Relaxed structures from a DFT study of the reaction CCHCHCHC* → CHCHCHC* + C* on Ru/Si-terminated CsCl-type RuSi(110) precovered with 14.4 Si per nm²

They can include metastable forms and reference structures, such as a clean host or a free molecule. Learned potentials proposed many of the starting structures, and made any amorphous part.

A slab (Ru32Si46), relaxed in rev-vdW-DF2 with the first 32 atoms held:
78
Lattice="10.1525 0 0 -3.3842 9.5719 0 0 0 25" pbc="T T F"
Ru 0.846 1.196 6
Si 3.384 1.196 6
Ru 5.922 1.196 6
Si 8.46 1.196 6
Si 0 3.59 6
Ru 2.538 3.59 6
Si 5.076 3.59 6
Ru 7.614 3.59 6
Ru -0.846 5.982 6
Si 1.692 5.982 6
Ru 4.23 5.982 6
Si 6.768 5.982 6
Si -1.692 8.375 6
Ru 0.846 8.375 6
Si 3.384 8.375 6
Ru 5.922 8.375 6
Si 0 0 8.072
Ru 2.538 0 8.072
Si 5.076 0 8.072
Ru 7.614 0 8.072
Ru -0.846 2.393 8.072
Si 1.692 2.393 8.072
Ru 4.23 2.393 8.072
Si 6.768 2.393 8.072
Si -1.692 4.786 8.072
Ru 0.846 4.786 8.072
Si 3.384 4.786 8.072
Ru 5.922 4.786 8.072
Ru -2.538 7.179 8.072
Si 0 7.179 8.072
Ru 2.538 7.179 8.072
Si 5.076 7.179 8.072
Si 3.41 1.234 10.127
Ru 5.924 1.194 10.149
Ru 2.528 3.582 10.149
Ru 7.602 3.604 10.125
Si 1.671 5.946 10.14
Ru -0.835 5.977 10.139
Ru 4.232 5.967 10.148
Si 6.791 6.016 10.148
Si -1.684 8.417 10.106
Ru 0.841 8.383 10.109
Ru 5.926 8.365 10.125
Si 8.448 1.15 10.175
Ru 0.848 1.188 10.157
Si -0.033 3.548 10.187
Si 5.1 3.626 10.161
Si 3.377 8.338 10.153
Si -0.006 7.201 12.108
Ru 2.656 0.141 12.211
Ru 9.141 2.285 12.19
Si 1.675 2.36 12.205
Si 6.724 2.418 12.176
Ru 4.313 2.562 12.238
Ru 0.758 4.641 12.249
Si -1.69 4.804 12.217
Si 3.302 4.812 12.186
Ru 6.042 4.915 12.237
Ru 2.408 7.068 12.172
Si 5.116 7.177 12.184
Ru -2.427 7.332 12.191
Ru 4.171 9.411 12.211
Si 1.743 9.539 12.15
Si 0.043 0.036 12.359
Si 3.923 0.922 14.188
Si 4.596 4.245 14.233
Si 0.95 6.684 14.34
Si -0.945 8.275 14.255
Si 6.372 0.406 14.406
Si 7.804 2.315 14.441
Si 3.306 6.308 14.398
Si -0.257 1.187 14.491
Si 1.202 3.084 14.518
Si -0.412 4.782 14.492
Si 7.134 4.76 14.502
Si 7.012 7.264 14.542
Si 4.694 8.243 14.488
Si 3.345 2.736 15.656
